Calculated properties

[r²SCAN+U] elpasolite Rb₂NaFeF₆(311) surface: surface energy = 0.53 J/m2
[r²SCAN] Er1 Ge1 Pd2(100) surface [Pnma]: surface energy = 1.48 J/m2
[r²SCAN] Co4 Fe5 Ge1(100) surface [C2/m]: surface energy = 2.28 J/m2
[r²SCAN] Ag1 Na1 Pd2(110) surface [I4/mmm]: surface energy = 0.97 J/m2